DFT results

triclinic InGaAlAsSb2 (P1) by PBEsol => photon energy at which the absorption coefficient reaches 10 μm⁻¹ 1.484 eV, R at 589 nm 44.16 %, index of refraction at 589 nm 4.194, absorption index k at 589 nm 1.750, index of refraction at 193 nm 0.747, absorption index k at 193 nm 2.197
trigonal SrBi2O6 (P-31m), Nb-on-Bi substitution, with 25% niobium by TASK => photon energy at which the absorption coefficient reaches 10 μm⁻¹ 3.109 eV, R at 589 nm 13.24 %, index of refraction at 589 nm 2.144, absorption index k at 589 nm 0.000, index of refraction at 193 nm 1.959, absorption index k at 193 nm 0.633
triclinic BeAg2SiTe3Se (P1) by HLE17 => photon energy at which the absorption coefficient reaches 10 μm⁻¹ 2.184 eV, R at 589 nm 30.44 %, index of refraction at 589 nm 3.439, absorption index k at 589 nm 0.266, index of refraction at 193 nm 1.963, absorption index k at 193 nm 1.910
rhombohedral RbICl6 (R-3m) by r2SCAN => photon energy at which the absorption coefficient reaches 10 μm⁻¹ 2.391 eV, R at 589 nm 23.41 %, index of refraction at 589 nm 2.875, absorption index k at 589 nm 0.001, index of refraction at 193 nm 0.761, absorption index k at 193 nm 0.004
tetragonal BaSiN2 (I-42d) by r2SCAN50 => photon energy at which the absorption coefficient reaches 10 μm⁻¹ 6.662 eV, R at 589 nm 11.93 %, index of refraction at 589 nm 2.055, absorption index k at 589 nm 0.000, index of refraction at 193 nm 2.599, absorption index k at 193 nm 0.003
triclinic RuOs2P12 (P-1) by r2SCAN => photon energy at which the absorption coefficient reaches 10 μm⁻¹ 2.139 eV, R at 589 nm 42.47 %, index of refraction at 589 nm 4.702, absorption index k at 589 nm 0.426, index of refraction at 193 nm 2.243, absorption index k at 193 nm 3.022
MgAsSe3 (R-3) by CAM-B3LYP => photon energy at which the absorption coefficient reaches 10 μm⁻¹ 5.473 eV, R at 589 nm 15.87 %, index of refraction at 589 nm 2.324, absorption index k at 589 nm 0.000, index of refraction at 193 nm 2.760, absorption index k at 193 nm 1.098
rhombohedral Lu4Sn3GeO14 (R-3m) by PBEsol => photon energy at which the absorption coefficient reaches 10 μm⁻¹ 4.445 eV, R at 589 nm 14.18 %, index of refraction at 589 nm 2.208, absorption index k at 589 nm 0.000, index of refraction at 193 nm 2.834, absorption index k at 193 nm 1.011
delafossite CuGaO2 (R-3m), V substituting for Ga, 14.3% V by PBEsol => photon energy at which the absorption coefficient reaches 10 μm⁻¹ 2.742 eV, R at 589 nm 23.85 %, index of refraction at 589 nm 2.860, absorption index k at 589 nm 0.352, index of refraction at 193 nm 1.798, absorption index k at 193 nm 1.159
monoclinic AlB3N2P2 (Cm) by HSE06+D3 => photon energy at which the absorption coefficient reaches 10 μm⁻¹ 3.237 eV, R at 589 nm 19.44 %, index of refraction at 589 nm 2.577, absorption index k at 589 nm 0.000, index of refraction at 193 nm 2.609, absorption index k at 193 nm 1.184
β-MgMoO4, Te-on-Mo substitution (site 1 of 2), 1 in every 4 substituted by PBEsol => photon energy at which the absorption coefficient reaches 10 μm⁻¹ 3.933 eV, R at 589 nm 13.76 %, index of refraction at 589 nm 2.179, absorption index k at 589 nm 0.000, index of refraction at 193 nm 2.189, absorption index k at 193 nm 0.809
monoclinic Sn4Se3S (Cm) by M06-SX => photon energy at which the absorption coefficient reaches 10 μm⁻¹ 1.646 eV, R at 589 nm 53.66 %, index of refraction at 589 nm 5.689, absorption index k at 589 nm 2.090, index of refraction at 193 nm 1.038, absorption index k at 193 nm 2.292
monoclinic NaSbSeS (P2/m) by PBEsol => photon energy at which the absorption coefficient reaches 10 μm⁻¹ 1.945 eV, R at 589 nm 43.96 %, index of refraction at 589 nm 4.792, absorption index k at 589 nm 0.809, index of refraction at 193 nm 0.750, absorption index k at 193 nm 1.501
Zn2SnS4 (P-42m) by HSE06 => photon energy at which the absorption coefficient reaches 10 μm⁻¹ 3.729 eV, R at 589 nm 17.31 %, index of refraction at 589 nm 2.425, absorption index k at 589 nm 0.000, index of refraction at 193 nm 3.184, absorption index k at 193 nm 1.558
Si3GeO8 (P-4) by HSE06 => photon energy at which the absorption coefficient reaches 10 μm⁻¹ 8.583 eV, R at 589 nm 3.334 %, index of refraction at 589 nm 1.447, absorption index k at 589 nm 0.000, index of refraction at 193 nm 1.547, absorption index k at 193 nm 0.000
Al2SeSTe (Cc) by HSE06 => photon energy at which the absorption coefficient reaches 10 μm⁻¹ 3.744 eV, R at 589 nm 17.39 %, index of refraction at 589 nm 2.431, absorption index k at 589 nm 0.000, index of refraction at 193 nm 2.566, absorption index k at 193 nm 2.007